First-principles data

r2SCAN+rVV10 run on bare W(110), O atom (bonded to 3 W of the surface; one of 4 alike) of reacted RuO4 (split into Ru (on W) and 4 × O (on W)), coverage 0.88 per nm² (remark: other products may be lower) finished: shortest bond length O-W (to the surface) = 2.01 Å, longest bond length O-W (to the surface) = 2.09 Å, height above the adsorbate-free surface's top heavy atom = 1.2 Å